Simulation summary

a shorted capacitor of polar (Pca21) ZrO2 (001) between W(110) electrodes, 8 cation planes thick, bcc W strained to fit the film, abrupt single-domain model, polarization counted from cubic fluorite, with 1/2 O removed and 1/2 N added for each outermost cation at its top interface, polarized away from the top interface; r²SCAN+rVV10 (remark: not checked against measurements); electric field in the film perpendicular to the interfaces (positive in the polarisation direction): 2.5 MV/cm
shorted MIM capacitor with a monoclinic (P21/c) ZrO₂(001) dielectric and Pt(110) electrodes, film of 8 cation layers held to the polar phase's cell, 2-fold axis a along the polar phase's long axis, face-centred cubic Pt in-plane strained to the film, abrupt, single domain; TASK on r²SCAN+rVV10 geometries (remark: not checked against measurements; the electrode is strained by up to 5.3%; an electrode reconstructed); through-thickness electric field in the film (absolute value): 1.0 MV/cm
RuAl(110)/FE-Hf₀.₅Zr₀.₅O₂(001) (Pca2_1)/RuAl(110) junction at zero bias (short circuit), 8-cation-plane ordered film, CsCl-type RuAl strained to the film lattice, abrupt single-domain model, cubic fluorite as the zero of polarization, 1/2 O added for every outermost cation at the top interface, P directed toward it; LDA on r²SCAN+rVV10 geometries (remark: not checked against measurements); electric field in the film perpendicular to the interfaces (positive in the polarisation direction): 0.4 MV/cm
wurtzite Ga₀.₆₇Sc₀.₃₃N(0001) thin-film capacitor with its top and bottom Mo(110) electrodes shorted together, 8 ML (cation planes), zigzag-chain ordering of the minority cation, bcc Mo coherently strained to the film, one domain; RPBE on r²SCAN+rVV10 geometries (remark: not checked against measurements; the electrode is strained by up to 5.2%; an interface reacted); electric field in the film perpendicular to the interfaces (positive in the polarisation direction): 0.6 MV/cm
a shorted capacitor of wurtzite ZnO (0001) between Mo(110) electrodes, 8 cation planes thick, bcc Mo strained to fit the film, single domain; PBEsol on r²SCAN+rVV10 geometries (remark: not checked against measurements; an interface reacted; carriers spilled into the film in r2SCAN+rVV10, so barriers and fields reflect a pinned band edge, not the interface); electric field in the film perpendicular to the interfaces (positive in the polarisation direction): 0.2 MV/cm
a shorted capacitor of tetragonal (P4mm) PbZr0.5Ti0.5O3 (001) between Rh(001) electrodes, 16 cation planes thick, ending in (Zr,Ti)O2 below and PbO above, ordered alloy, fcc Rh strained to fit the film, single domain, polarized away from the top interface; PBEsol on r²SCAN+rVV10 geometries (remark: not checked against measurements; the electrode is strained by up to 6.0%; an interface reacted); electric field in the film perpendicular to the interfaces (positive in the polarisation direction): -1.4 MV/cm
Rh(001)/P4mm-KNbO₃(001)/Rh(001) junction in short circuit, NbO₂-terminated bottom, KO-terminated top, 16 cation monolayers, fcc Rh electrodes strained to match the film, abrupt single-domain supercell, polarization pointing toward the top electrode; r²SCAN+rVV10 (remark: not checked against measurements; sensitive to the k-mesh; a band edge is near the Fermi level in r2SCAN+rVV10, so carriers may spill into the film); electric field in the film perpendicular to the interfaces (positive in the polarisation direction): -0.4 MV/cm
Fe(001)/P4mm-KNbO₃(001)/Fe(001) junction in short circuit, ferroelectric thickness 17 cation layers, KO terminal planes, bcc iron contacts strained to match the film, ideally abrupt interfaces, one domain; PBEsol on r²SCAN+rVV10 geometries (remark: not checked against measurements; sensitive to the k-mesh; carriers spilled into the film in r2SCAN+rVV10, so barriers and fields reflect a pinned band edge, not the interface); electric field in the film perpendicular to the interfaces (positive in the polarisation direction): -2.2 MV/cm